Computed values

r2SCAN+rVV10 run on C3H12Ag2Br2N6S3 (P2/c) finished: Ag-site Vzz = -9.99 ×10²¹ V/m², (Vxx − Vyy)/Vzz at the Ag site = 0.66, Br-site Vzz = 14.1 ×10²¹ V/m², (Vxx − Vyy)/Vzz at the Br site = 0.50, magnitude of e²qQ/h at the Br site = 105 MHz, position of the highest-frequency peak in the bromine NQR spectrum = 54.8 MHz
r2SCAN run on monoclinic KUO2(NO3)3 (C2/c) finished: mean Bader basin volume V_Bader of K = 21.2 Å3, mean Bader basin volume V_Bader of U = 14.7 Å3, mean Bader basin volume V_Bader of N = 6.0 Å3, mean Bader basin volume V_Bader of O = 15.9 Å3
r2SCAN run on tetragonal La2MnZn3Ge4 (P-4m2) finished: Zn 3d orbital occupancy per atom = 9.9, mean energy of the filled zinc 3d states measured from the Fermi level = -8.21 eV, Ge 4s orbital occupancy per atom = 1.5, mean energy of the filled germanium 4s states measured from the Fermi level = -9.08 eV, Ge 4p orbital occupancy per atom = 3.4, mean energy of the filled germanium 4p states measured from the Fermi level = -3.37 eV
r2SCAN+rVV10 run on orthorhombic Cs3ScSb2 (Ibam) finished: single-crystal elastic constant C44 = 5.3 GPa, single-crystal elastic constant C55 = 6.3 GPa, single-crystal elastic constant C66 = 4.1 GPa
HSE06 run on monoclinic Co2OF3 (C2/m) finished: computed VBM–CBM gap = 1.89 eV
r2SCAN run on tetragonal ScNi2Ir (P4/mmm) finished: modulus of the Ni atomic spin moment with SO coupling = 0.49 μ_B, modulus of the Ir atomic spin moment with SO coupling = 0.20 μ_B, net spin magnetic moment including spin–orbit interaction = 0.93 μB per formula unit
r2SCAN+rVV10 run on monoclinic SbI2Br3Cl6 (C2/m) finished: Sb-site Vzz = -3.74 ×10²¹ V/m², (Vxx − Vyy)/Vzz at the Sb site = 0.08, magnitude of e²qQ/h at the Sb site = 49.1 MHz, position of the highest-frequency peak in the antimony NQR spectrum = 14.7 MHz, I-site Vzz = 6.28 ×10²¹ V/m², (Vxx − Vyy)/Vzz at the I site = 0.72
r2SCAN+rVV10 run on rhombohedral K4La3PrSe8 (R-3m) finished: mean atomic volume = 31.6 Å³/atom
r2SCAN+rVV10 run on IrNb3S8 (C2/c) finished: iridium 5d density of states at the Fermi energy per eV per iridium atom = 0.12, niobium 4d density of states at the Fermi energy per eV per niobium atom = 0.87, sulfur 3p density of states at the Fermi energy per eV per sulfur atom = 0.14
HSE06 run on trigonal AcNiTcO6 (P312) finished: computed minimum direct band gap = 1.29 eV, computed band gap with SOC = 1.26 eV
r2SCAN+U+rVV10 run on monoclinic KTiSnCl6 (C2/c) finished: density of states effective mass for electrons = 9.0 m_e, conduction band effective density of states Nc at 300 K = 6.7e+20 cm⁻³, energy offset of the next same-spin conduction band = 0.00 eV, exchange splitting between the conduction band minima of the two spin channels = 0.67 eV, valence-band hole effective mass = 3.7 m_e, valence band DOS mass = 6.3 m_e
r2SCAN run on Y4BS3 (Cmmm) finished: mean atomic volume = 21.0 Å³/atom
r2SCAN run on tetragonal ScZr2Sb2 (P4/mbm) finished: average QTAIM charge of Sc = 1.31 e, average QTAIM charge of Zr = 1.08 e, average QTAIM charge of Sb = -1.73 e
r2SCAN run on tetragonal NiRh3Ir12 (P4/mmm) finished: average QTAIM charge of Ni = 0.42 e, average QTAIM charge of Rh = 0.17 e, average QTAIM charge of Ir = -0.08 e
r2SCAN+rVV10 run on tetragonal La4SiBi2 (I-42d) finished: La 5d orbital occupancy per atom = 2.1, mean energy of the filled lanthanum 5d states measured from the Fermi level = -1.97 eV, La 4f orbital occupancy per atom = 0.1, mean energy of the filled lanthanum 4f states measured from the Fermi level = -1.47 eV, Si 3p orbital occupancy per atom = 3.0, mean energy of the filled silicon 3p states measured from the Fermi level = -1.60 eV
r2SCAN run on tetragonal MnPtCu2 (I-4m2) finished: magnetic moment = 0.00 μB/atom